{"compound": "La₃NTe₃", "space_group": "C2/m", "method": "r²SCAN+rVV10", "remark": "elastically unstable", "elastic constant (C11) [GPa]": 108, "elastic constant (C12) [GPa]": 20.4, "elastic constant (C13) [GPa]": 47.6, "elastic constant (C22) [GPa]": 65.4, "elastic constant (C23) [GPa]": 42.6, "elastic constant (C33) [GPa]": 87.8}
{"compound": "demicheleite-(Cl) (bismuth thiochloride)", "method": "r²SCAN+rVV10", "elastic constant (C11) [GPa]": 36.4, "elastic constant (C12) [GPa]": 17.5, "elastic constant (C13) [GPa]": 21.9, "elastic constant (C22) [GPa]": 72.3, "elastic constant (C23) [GPa]": 19.0, "elastic constant (C33) [GPa]": 25.6}
{"compound": "boron monoselenide (BSe)", "space_group": "P3̄m1", "method": "r²SCAN+rVV10", "elastic constant (C11) [GPa]": 249, "elastic constant (C12) [GPa]": 37.3, "elastic constant (C13) [GPa]": 8.6, "elastic constant (C33) [GPa]": 30.6, "elastic constant (C44) [GPa]": 6.1, "elastic constant (C14) [GPa]": -2.8}
{"compound": "BGGS (BaGa₂GeS₆)", "space_group": "P1", "method": "DFT-r2SCAN", "elastic constant (C24) [GPa]": 4.5, "elastic constant (C25) [GPa]": 1.8, "elastic constant (C26) [GPa]": -8.3, "elastic constant (C34) [GPa]": -3.4, "elastic constant (C35) [GPa]": 6.4, "elastic constant (C36) [GPa]": 1.9}
{"compound": "AgRhF₅ (silver rhodium fluoride)", "space_group": "C2/c", "method": "DFT-r2SCAN", "elastic constant (C44) [GPa]": 2.7, "elastic constant (C55) [GPa]": 16.8, "elastic constant (C66) [GPa]": 6.2, "elastic constant (C15) [GPa]": -1.1, "elastic constant (C25) [GPa]": 2.9, "elastic constant (C35) [GPa]": -17.0}
{"compound": "rhombohedral nickel subsulphide", "method": "DFT-r2SCAN", "elastic constant (C11) [GPa]": 233, "elastic constant (C12) [GPa]": 120, "elastic constant (C13) [GPa]": 78.5, "elastic constant (C33) [GPa]": 233, "elastic constant (C44) [GPa]": 59.1, "elastic constant (C14) [GPa]": 4.3}
{"compound": "C₃₀H₃₂N₂O₂S₂Si₂", "space_group": "P1̄", "method": "r²SCAN+rVV10", "elastic constant (C11) [GPa]": 17.6, "elastic constant (C12) [GPa]": 9.2, "elastic constant (C13) [GPa]": 11.3, "elastic constant (C22) [GPa]": 21.6, "elastic constant (C23) [GPa]": 6.6, "elastic constant (C33) [GPa]": 13.4}
{"compound": "Mg-Ti-Al compound Mg₃Ti₂Al₁₈", "space_group": "Fd3̄m", "method": "DFT-r2SCAN", "elastic constant (C11) [GPa]": 154, "elastic constant (C12) [GPa]": 53.3, "elastic constant (C44) [GPa]": 59.6}
{"compound": "In₃Se₂S₂", "space_group": "C2/m", "method": "DFT-r2SCAN", "elastic constant (C44) [GPa]": 28.2, "elastic constant (C55) [GPa]": 29.0, "elastic constant (C66) [GPa]": 26.0, "elastic constant (C15) [GPa]": 0.4, "elastic constant (C25) [GPa]": 0.7, "elastic constant (C35) [GPa]": 9.3}
{"compound": "Al₁₀Si₂O₁₉", "space_group": "Pm", "method": "DFT-r2SCAN", "elastic constant (C44) [GPa]": 87.3, "elastic constant (C55) [GPa]": 70.1, "elastic constant (C66) [GPa]": 69.5, "elastic constant (C15) [GPa]": 6.3, "elastic constant (C25) [GPa]": -3.6, "elastic constant (C35) [GPa]": 9.0}
{"compound": "La-Ir-Pt-Ag compound La₄IrPtAg₂", "space_group": "P2/m", "method": "DFT-r2SCAN", "elastic constant (C11) [GPa]": 84.9, "elastic constant (C12) [GPa]": 38.9, "elastic constant (C13) [GPa]": 41.9, "elastic constant (C22) [GPa]": 84.5, "elastic constant (C23) [GPa]": 42.4, "elastic constant (C33) [GPa]": 62.5}
{"compound": "CaCo₂CP", "space_group": "Cmcm", "method": "DFT-r2SCAN", "elastic constant (C44) [GPa]": 70.2, "elastic constant (C55) [GPa]": 96.5, "elastic constant (C66) [GPa]": 92.3}
{"compound": "Ti-In compound Ti₄In₃", "space_group": "P6/mmm", "method": "DFT-r2SCAN", "elastic constant (C11) [GPa]": 194, "elastic constant (C12) [GPa]": 44.2, "elastic constant (C13) [GPa]": 49.4, "elastic constant (C33) [GPa]": 196, "elastic constant (C44) [GPa]": 71.0}
{"compound": "La-Pd compound LaPd", "space_group": "Cmcm", "method": "DFT-r2SCAN", "elastic constant (C11) [GPa]": 93.9, "elastic constant (C12) [GPa]": 55.8, "elastic constant (C13) [GPa]": 57.2, "elastic constant (C22) [GPa]": 86.3, "elastic constant (C23) [GPa]": 68.8, "elastic constant (C33) [GPa]": 90.8}
{"compound": "Sc2HfPt3Ge3", "space_group": "Amm2", "method": "DFT-r2SCAN", "elastic constant (C11) [GPa]": 227, "elastic constant (C12) [GPa]": 134, "elastic constant (C13) [GPa]": 131, "elastic constant (C22) [GPa]": 240, "elastic constant (C23) [GPa]": 111, "elastic constant (C33) [GPa]": 256}
{"compound": "Zn-Ga-Al compound Zn₄Ga₄Al₃", "space_group": "P1̄", "method": "DFT-r2SCAN", "elastic constant (C11) [GPa]": 110, "elastic constant (C12) [GPa]": 41.3, "elastic constant (C13) [GPa]": 53.4, "elastic constant (C22) [GPa]": 101, "elastic constant (C23) [GPa]": 70.3, "elastic constant (C33) [GPa]": 123}
{"compound": "SrCoF₅ (strontium cobalt fluoride)", "space_group": "C2/c", "method": "r²SCAN+U", "elastic constant (C46) [GPa]": -11.3}
{"compound": "C₂₂H₂₄O₁₆Pr₂", "space_group": "P1̄", "method": "r²SCAN+rVV10", "elastic constant (C24) [GPa]": 1.3, "elastic constant (C25) [GPa]": -0.9, "elastic constant (C26) [GPa]": 8.3, "elastic constant (C34) [GPa]": -7.6, "elastic constant (C35) [GPa]": -1.6, "elastic constant (C36) [GPa]": 2.9}
{"compound": "Y-Mg-Rh compound Y₉Mg₅Rh₄", "space_group": "P4/mmm", "method": "DFT-r2SCAN", "elastic constant (C11) [GPa]": 79.5, "elastic constant (C12) [GPa]": 45.5, "elastic constant (C13) [GPa]": 48.4, "elastic constant (C33) [GPa]": 90.3, "elastic constant (C44) [GPa]": 39.6, "elastic constant (C66) [GPa]": 29.3}
{"compound": "Zr₃CoNiAuAl₃", "space_group": "P6̄", "method": "DFT-r2SCAN", "elastic constant (C11) [GPa]": 237, "elastic constant (C12) [GPa]": 71.1, "elastic constant (C13) [GPa]": 115, "elastic constant (C33) [GPa]": 195, "elastic constant (C44) [GPa]": 101}
{"compound": "Ti6PtIn", "space_group": "Pm-3", "method": "DFT-r2SCAN", "elastic constant (C11) [GPa]": 227, "elastic constant (C12) [GPa]": 80.5, "elastic constant (C44) [GPa]": 57.6}
{"compound": "Sr₃CaSe₄ (strontium calcium selenide)", "space_group": "Cmmm", "method": "r²SCAN+rVV10", "elastic constant (C44) [GPa]": 24.2, "elastic constant (C55) [GPa]": 48.4, "elastic constant (C66) [GPa]": 24.3}
{"compound": "Li2TaO3", "space_group": "Fddd", "method": "DFT-r2SCAN", "elastic constant (C44) [GPa]": 100, "elastic constant (C55) [GPa]": 50.1, "elastic constant (C66) [GPa]": 107}
{"compound": "La₅W₂O₁₂ (lanthanum tungsten oxide)", "space_group": "C2/m", "method": "r²SCAN+U", "elastic constant (C11) [GPa]": 260, "elastic constant (C12) [GPa]": 95.5, "elastic constant (C13) [GPa]": 120, "elastic constant (C22) [GPa]": 250, "elastic constant (C23) [GPa]": 90.4, "elastic constant (C33) [GPa]": 235}
{"compound": "Y-Sc-Ni compound Y₂ScNi₂", "space_group": "C2/m", "method": "DFT-r2SCAN", "elastic constant (C11) [GPa]": 97.5, "elastic constant (C12) [GPa]": 61.3, "elastic constant (C13) [GPa]": 42.3, "elastic constant (C22) [GPa]": 103, "elastic constant (C23) [GPa]": 62.8, "elastic constant (C33) [GPa]": 109}
{"compound": "Cr-Rh-Pt compound Cr₂Rh₃Pt₃", "space_group": "Pmmm", "method": "DFT-r2SCAN", "elastic constant (C44) [GPa]": 158, "elastic constant (C55) [GPa]": 158, "elastic constant (C66) [GPa]": 152}
{"compound": "SrYAl₃O₇ (strontium yttrium aluminum oxide)", "space_group": "Cmm2", "method": "DFT-r2SCAN", "elastic constant (C11) [GPa]": 257, "elastic constant (C12) [GPa]": 68.6, "elastic constant (C13) [GPa]": 75.8, "elastic constant (C22) [GPa]": 209, "elastic constant (C23) [GPa]": 60.2, "elastic constant (C33) [GPa]": 204}
{"compound": "Ca-Mg compound CaMg₅", "space_group": "P6/mmm", "method": "DFT-r2SCAN", "elastic constant (C11) [GPa]": 62.6, "elastic constant (C12) [GPa]": 21.7, "elastic constant (C13) [GPa]": 12.5, "elastic constant (C33) [GPa]": 80.7, "elastic constant (C44) [GPa]": 24.5}
{"compound": "NbMoB₂ (niobium molybdenum boride)", "space_group": "Amm2", "method": "DFT-r2SCAN", "elastic constant (C11) [GPa]": 563, "elastic constant (C12) [GPa]": 173, "elastic constant (C13) [GPa]": 172, "elastic constant (C22) [GPa]": 513, "elastic constant (C23) [GPa]": 188, "elastic constant (C33) [GPa]": 529}
{"compound": "Nb-Al compound NbAl₁₀", "space_group": "Fd3̄m", "method": "DFT-r2SCAN", "elastic constant (C11) [GPa]": 121, "elastic constant (C12) [GPa]": 79.6, "elastic constant (C44) [GPa]": 70.5}
{"compound": "La-Pd-Al compound LaPd₅Al₂", "space_group": "I4/mmm", "method": "DFT-r2SCAN", "elastic constant (C11) [GPa]": 195, "elastic constant (C12) [GPa]": 101, "elastic constant (C13) [GPa]": 103, "elastic constant (C33) [GPa]": 177, "elastic constant (C44) [GPa]": 49.7, "elastic constant (C66) [GPa]": 49.8}
{"compound": "ReGe₂ (rhenium germanide)", "space_group": "C2/m", "method": "DFT-r2SCAN", "elastic constant (C46) [GPa]": 17.8}